DFT results

With r²SCAN+rVV10 shifted to the HSE06 gap, we obtain for SrGeSe2 in Pmc21, orthorhombic a theoretical absorption onset energy minus bandgap of 0.06 eV, an energy at which direct absorption first reaches 10 per micrometre of 1.72 eV, a linear absorption coefficient (direct transitions, 589 nm) of 17 per μm and an ideal PCE at 0.5 μm absorber thickness (direct transitions only) of 30.8 %.
Calculations on Ca3USc2P6 in C2/m with r²SCAN shifted to the HSE06 gap + SOC yield a theoretical absorption onset energy minus bandgap of 0.13 eV, an energy at which direct absorption first reaches 10 per micrometre of 1.71 eV, a linear absorption coefficient (direct transitions, 589 nm) of 33 per μm and an ideal PCE at 0.5 μm absorber thickness (direct transitions only) of 29.9 %.
Calculations on NaTlNpBr6 in P-31c, trigonal with r²SCAN+rVV10 shifted to the HSE06 gap yield a theoretical absorption onset energy minus bandgap of 0.19 eV, an energy at which direct absorption first reaches 10 per micrometre of 4.29 eV, a linear absorption coefficient (direct transitions, 589 nm) of 0.00 per μm and an ideal PCE at 0.5 μm absorber thickness (direct transitions only) of 11.7 %.
Calculations on MnFe5(PO4)6 in P1, triclinic with r²SCAN+U shifted to the HSE06 gap yield a theoretical absorption onset energy minus bandgap of 0.01 eV, an energy at which direct absorption first reaches 10 per micrometre of 3.27 eV, a linear absorption coefficient (direct transitions, 589 nm) of 0.00 per μm and an ideal PCE at 0.5 μm absorber thickness (direct transitions only) of 8.6 %.
With r²SCAN+rVV10 shifted to the HSE06 gap, we obtain for RbKCuAs in P21/m, monoclinic a theoretical absorption onset energy minus bandgap of 0.34 eV, an energy at which direct absorption first reaches 10 per micrometre of 2.45 eV, a linear absorption coefficient (direct transitions, 589 nm) of 0.40 per μm and an ideal PCE at 0.5 μm absorber thickness (direct transitions only) of 18.1 %.
Calculations on Ba4LaRu3O12 in Cm, monoclinic with r²SCAN shifted to the HSE06 gap yield a theoretical absorption onset energy minus bandgap of 0.07 eV, an energy at which direct absorption first reaches 10 per micrometre of 1.78 eV, a linear absorption coefficient (direct transitions, 589 nm) of 14 per μm and an ideal PCE at 0.5 μm absorber thickness (direct transitions only) of 26.9 %.
With r²SCAN+rVV10 shifted to the HSE06 gap, we obtain for Rb2SiAs2 in Ibam a theoretical absorption onset energy minus bandgap of 0.54 eV, an energy at which direct absorption first reaches 10 per micrometre of 2.55 eV, a linear absorption coefficient (direct transitions, 589 nm) of 0.00 per μm and an ideal PCE at 0.5 μm absorber thickness (direct transitions only) of 12.5 %.
With r²SCAN shifted to the HSE06 gap, we obtain for Ca6GaN5 in P63/mcm, hexagonal a theoretical absorption onset energy minus bandgap of 0.50 eV, an energy at which direct absorption first reaches 10 per micrometre of 2.95 eV, a linear absorption coefficient (direct transitions, 589 nm) of 0.27 per μm and an ideal PCE at 0.5 μm absorber thickness (direct transitions only) of 14.3 %.
Calculations on V2O3(OH)2 in C2/m, monoclinic with r²SCAN+U+rVV10 shifted to the HSE06 gap yield a theoretical absorption onset energy minus bandgap of 0.34 eV, an energy at which direct absorption first reaches 10 per micrometre of 2.77 eV, a linear absorption coefficient (direct transitions, 589 nm) of 0.00 per μm and an ideal PCE at 0.5 μm absorber thickness (direct transitions only) of 8.4 %.
Calculations on BaLaMnN4 in P21/m with r²SCAN shifted to the HSE06 gap yield a theoretical absorption onset energy minus bandgap of 0.11 eV, an energy at which direct absorption first reaches 10 per micrometre of 2.57 eV, a linear absorption coefficient (direct transitions, 589 nm) of 0.00 per μm and an ideal PCE at 0.5 μm absorber thickness (direct transitions only) of 17.7 %.
Calculations on Na3Ce2USe6 in C2/m, monoclinic with r²SCAN+rVV10 shifted to the HSE06 gap yield a theoretical absorption onset energy minus bandgap of 0.05 eV, an energy at which direct absorption first reaches 10 per micrometre of 1.42 eV, a linear absorption coefficient (direct transitions, 589 nm) of 6.3 per μm and an ideal PCE at 0.5 μm absorber thickness (direct transitions only) of 30.5 %.
Calculations on ZnMnGe2O6 in C2/c, monoclinic with r²SCAN+U shifted to the HSE06 gap yield a theoretical absorption onset energy minus bandgap of 1.26 eV, an energy at which direct absorption first reaches 10 per micrometre of 5.30 eV, a linear absorption coefficient (direct transitions, 589 nm) of 0.00 per μm and an ideal PCE at 0.5 μm absorber thickness (direct transitions only) of 1.2 %.
Calculations on Ca2Ag3USe6 in C2/m with r²SCAN+rVV10 shifted to the HSE06 gap yield a theoretical absorption onset energy minus bandgap of 0.11 eV, an energy at which direct absorption first reaches 10 per micrometre of 1.86 eV, a linear absorption coefficient (direct transitions, 589 nm) of 13 per μm and an ideal PCE at 0.5 μm absorber thickness (direct transitions only) of 27.6 %.
With r²SCAN shifted to the HSE06 gap + SOC, we obtain for Na2UO2Se2 in C2/m a theoretical absorption onset energy minus bandgap of 0.13 eV, an energy at which direct absorption first reaches 10 per micrometre of 2.02 eV, a linear absorption coefficient (direct transitions, 589 nm) of 12 per μm and an ideal PCE at 0.5 μm absorber thickness (direct transitions only) of 24.9 %.
Calculations on ordered Cs0.5Rb0.5EuBi in P4mm, tetragonal with r²SCAN+rVV10 shifted to the HSE06 gap yield a theoretical absorption onset energy minus bandgap of 0.20 eV, an energy at which direct absorption first reaches 10 per micrometre of 1.68 eV, a linear absorption coefficient (direct transitions, 589 nm) of 6.1 per μm and an ideal PCE at 0.5 μm absorber thickness (direct transitions only) of 27.2 %.
With r²SCAN+rVV10 shifted to the HSE06 gap, we obtain for BiInSn2Te5 in Cmc21, orthorhombic a theoretical absorption onset energy minus bandgap of 0.24 eV, an energy at which direct absorption first reaches 10 per micrometre of 1.71 eV, a linear absorption coefficient (direct transitions, 589 nm) of 61 per μm and an ideal PCE at 0.5 μm absorber thickness (direct transitions only) of 25.8 %.
With r²SCAN+U shifted to the HSE06 gap, we obtain for CuNiGaF6 in P-31c, trigonal a theoretical absorption onset energy minus bandgap of 0.25 eV, an energy at which direct absorption first reaches 10 per micrometre of 3.07 eV, a linear absorption coefficient (direct transitions, 589 nm) of 0.00 per μm and an ideal PCE at 0.5 μm absorber thickness (direct transitions only) of 10.0 %.
With r²SCAN+rVV10 shifted to the HSE06 gap, we obtain for CdICl2 in P-1, triclinic a theoretical absorption onset energy minus bandgap of 0.01 eV, an energy at which direct absorption first reaches 10 per micrometre of 2.84 eV, a linear absorption coefficient (direct transitions, 589 nm) of 2.8 per μm and an ideal PCE at 0.5 μm absorber thickness (direct transitions only) of 30.6 %.
With r²SCAN+rVV10 shifted to the HSE06 gap, we obtain for CdInPS in R3m, rhombohedral a theoretical absorption onset energy minus bandgap of 0.06 eV, an energy at which direct absorption first reaches 10 per micrometre of 2.85 eV, a linear absorption coefficient (direct transitions, 589 nm) of 4.1 per μm and an ideal PCE at 0.5 μm absorber thickness (direct transitions only) of 27.7 %.
With r²SCAN+rVV10 shifted to the HSE06 gap, we obtain for Sn2TeAt2 in R-3m, rhombohedral a theoretical absorption onset energy minus bandgap of 0.44 eV, an energy at which direct absorption first reaches 10 per micrometre of 1.75 eV, a linear absorption coefficient (direct transitions, 589 nm) of 29 per μm and an ideal PCE at 0.5 μm absorber thickness (direct transitions only) of 21.2 %.
With r²SCAN shifted to the HSE06 gap, we obtain for Sm2ThS5 in Pnma, orthorhombic (remark: 4f levels left out) a theoretical absorption onset energy minus bandgap of 0.37 eV, an energy at which direct absorption first reaches 10 per micrometre of 3.61 eV, a linear absorption coefficient (direct transitions, 589 nm) of 0.00 per μm and an ideal PCE at 0.5 μm absorber thickness (direct transitions only) of 9.5 %.
With r²SCAN shifted to the HSE06 gap, we obtain for Ac2HgOsO8 in C2/m, monoclinic a theoretical absorption onset energy minus bandgap of 0.25 eV, an energy at which direct absorption first reaches 10 per micrometre of 2.50 eV, a linear absorption coefficient (direct transitions, 589 nm) of 0.00 per μm and an ideal PCE at 0.5 μm absorber thickness (direct transitions only) of 16.3 %.
With r²SCAN shifted to the HSE06 gap, we obtain for LiAuS in Fddd, orthorhombic a theoretical absorption onset energy minus bandgap of 0.10 eV, an energy at which direct absorption first reaches 10 per micrometre of 3.20 eV, a linear absorption coefficient (direct transitions, 589 nm) of 0.00 per μm and an ideal PCE at 0.5 μm absorber thickness (direct transitions only) of 14.1 %.
Calculations on Pb3Bi2Te2Se4 in R-3m, rhombohedral with r²SCAN+rVV10 shifted to the HSE06 gap yield a theoretical absorption onset energy minus bandgap of 0.54 eV, an energy at which direct absorption first reaches 10 per micrometre of 1.72 eV, a linear absorption coefficient (direct transitions, 589 nm) of 27 per μm and an ideal PCE at 0.5 μm absorber thickness (direct transitions only) of 17.9 %.